According to ωB97X-D3(BJ), gaseous triplet RuH(OSiH2OSiH2OH)(tmm)(CO)2 (tmm: trimethylenemethane) (remark: a species has a lower, rearranged form; a species is a high-lying triplet, not what would really form) has a μ of 3.89 D.
According to ωB97X-D3(BJ), gaseous Mo(SiH3O)2Br2 has a μ of 1.83 D.
At the PBE0-D3(BJ) level, gaseous MoOBr3 shows a molecular dipole moment of 0.83 D, an orbital energy of the HOMO of -7.02 eV, a calculated HOMO-LUMO energy gap of 2.80 eV, a zero-point energy (ZPE) of 15.1 kJ/mol, a S°_298 of 403 J/(mol K) and a calculated harmonic wavenumber of the strongest IR absorption band of 1072 cm^-1.
According to PBE0-D3(BJ), gaseous CH3CHNC(CH3)NC(CH2)CH3 has a molecular dipole moment of 1.24 D, an E(HOMO) of -6.37 eV, a calculated HOMO–LUMO energy gap of 5.40 eV, a zero-point energy (ZPE) of 469.9 kJ/mol and an absolute entropy at 298 K and standard pressure of 425 J/(mol K).
At the PBE0-D3(BJ) level, gaseous Co(CF3)(CO)4 shows a molecular dipole moment of 2.94 D, an orbital energy of the HOMO of -8.06 eV, a calculated HOMO-LUMO energy gap of 6.47 eV, a zero-point energy (ZPE) of 126.6 kJ/mol, a S°_298 of 472 J/(mol K) and a calculated harmonic wavenumber of the strongest IR absorption band of 2160 cm^-1.
According to scalar-relativistic r²SCAN, an isolated pair of neutral Cd and Au atoms (lowest electronic state found, positive if the Au end is positive) has a μ(R = 0.4 Å) of 1.22 D, a μ(R = 0.45 Å) of -0.71 D, a μ(R = 0.5 Å) of -1.31 D, a μ(R = 0.6 Å) of 1.35 D, a μ(R = 0.7 Å) of -0.11 D and a μ(R = 0.8 Å) of 0.02 D.
At the PBE0-D3(BJ) level, gaseous Si(OMe)3(acac) (acac: acetylacetonato) shows a molecular dipole moment of 4.90 D, an orbital energy of the HOMO of -7.01 eV, a calculated HOMO-LUMO energy gap of 5.18 eV, a zero-point energy (ZPE) of 640.0 kJ/mol, a S°_298 of 562 J/(mol K) and a calculated harmonic wavenumber of the strongest IR absorption band of 1596 cm^-1.
According to ωB97M-V without VV10//ωB97X-D3(BJ), gaseous nBuSH (name: 1-butanethiol) has a dipole moment μ of 1.51 D.